First-principles data

Within r2SCAN meta-GGA, Li2RbS4Sb (space group I-42m, No. 121) is found to have a density of 2.88 g cm⁻³, a signed distance to the hull of all other phases (positive above) of 8 meV/atom and an atomization energy per atom of 3.30 eV/atom.

MnSe2Tl (space group P63/mmc, No. 194) was studied in a learned potential, on a structure that the potential relaxed and DFT didn't, where its MLIP-relaxed volume (no DFT relaxation) equals 22.94 Å³ per atom, its E_f (MLIP energy and geometry, not DFT-relaxed) equals -0.610 eV/atom and its MLIP energy above competing phases (MLIP-relaxed structure, no DFT relaxation) equals 31 meV/atom.

Within r2SCAN+rVV10, AsNU (space group P4/nmm, No. 129) is found to have a theoretical band gap of 0.00 eV.

BaLi2Te2 (space group P-3m1, No. 164) was studied in HSEsol, where its theoretical minimum direct energy gap equals 3.24 eV, its density equals 4.45 g cm⁻³ and its signed distance to the hull of all other phases (positive above) equals 15 meV/atom.

CsK2 (space group P63/mmc, No. 194) was studied in r2SCAN meta-GGA, where its E_form equals 0.00 eV/atom.

Ca6MoO12W (space group P-1, No. 2) was studied in r2SCAN meta-GGA, where its mean atomic volume equals 12.8 Å³ per atom.

AcAlCl6 (space group C2, No. 5) was studied in r2SCAN+rVV10, where its E_form equals -2.34 eV/atom.

SrCaAg2As2 (space group P-3m1) was studied in r2SCAN with spin-orbit coupling, where its electronic band gap E_g at the r²SCAN+SOC level equals 0.00 eV.

LiMn5O6 (space group C222, No. 21) (transition: Curie) was studied in r2SCAN+U fit to orders, where its Weiss temperature θ from a fit to spin-configuration energies equals -787 K.

ClLaS (space group P21/c, No. 14) was studied in r2SCAN meta-GGA, where its density equals 3.94 g cm⁻³, its signed distance to the hull of all other phases (positive above) equals -8 meV/atom and its atomization energy per atom equals 5.38 eV/atom. In the lab, ClLaS (orthorhombic, α-CeSI type, Pbca) shows a density of 4.16 g/cm³ (X-ray density, X-ray powder diffraction).

Ba2InLaSe5 (space group Cmc21, No. 36) (gap: HSE06, wavelength: 589, thickness: 500) was studied in r2SCAN with independent particles and HSE06's gap, where its IPA optical dielectric constant equals 5.96.

GeHfOs (space group Pnma, No. 62) was studied in r2SCAN meta-GGA, where its E_form equals -0.63 eV/atom.

Within r2SCAN meta-GGA, Mg2Ru5SbSn2 (space group Cm, No. 8) is found to have a density of 9.65 g cm⁻³, an atomization energy per atom of 4.57 eV/atom and a total DOS at the Fermi energy of 0.529 per eV per atom.

I2TeTh (space group C2/m, No. 12) (gap: HSE06, wavelength: 589, thickness: 500) was studied in r2SCAN+D4 with independent particles and HSE06's gap, where its IPA optical dielectric constant equals 6.98.

Within r2SCAN+rVV10, spinel CuS4Ti2 is found to have a maximum on-site magnetic moment of 0.30 Bohr magnetons, a μ_0M_s of 0.07 T, a magnitude of the spin polarisation P at the Fermi energy of 53 % and an energy by which FM order is favored over the best competing order of 5 meV per magnetic atom.

Within r2SCAN meta-GGA, fergusonite LuNbO4 (space group C2/c, No. 15) is found to have a mean atomic volume of 11.9 Å³ per atom.

Within r2SCAN+rVV10, F8GeSc2 (space group Cc, No. 9) is found to have an E_form of -3.69 eV/atom.

B7Co4Ta7Te2 (space group Cm, No. 8) was studied in r2SCAN+rVV10 (remark: the magnetic order is undecided), where its maximum on-site magnetic moment equals 0.73 Bohr magnetons, its μ_0M_s equals 0.00 T, its magnitude of the spin polarisation P at the Fermi energy equals 0.0 % and its energy by which FM order is favored over the best competing order equals -1 meV per magnetic atom.

Ba2HgP2 (space group Cmc21, No. 36) was studied in DD-RSH-CAM with spin-orbit coupling, where its theoretical band gap equals 1.00 eV.

Within r2SCANh, KNaO6Ta2 (space group Fm-3m, No. 225) is found to have a mean atomic volume of 12.4 Å³ per atom.

C3MoTa2 (space group P-3m1, No. 164) was studied in r2SCAN meta-GGA, where its density equals 12.58 g cm⁻³, its signed distance to the hull of all other phases (positive above) equals 112 meV/atom, its atomization energy per atom equals 7.80 eV/atom and its total DOS at the Fermi energy equals 0.40 per eV per atom.

AsH6LiO6 (space group P1, No. 1) was studied in r2SCAN+rVV10, where its E_form equals -1.32 eV/atom.

CrF5KTl3 (space group R32, No. 155) was studied in r2SCAN+U, where its density equals 5.60 g cm⁻³ and its signed distance to the hull of all other phases (positive above) equals 361 meV/atom.

Within r2SCAN meta-GGA, CuFOTl (space group Ima2, No. 46) is found to have a mean atomic volume of 15.3 Å³ per atom.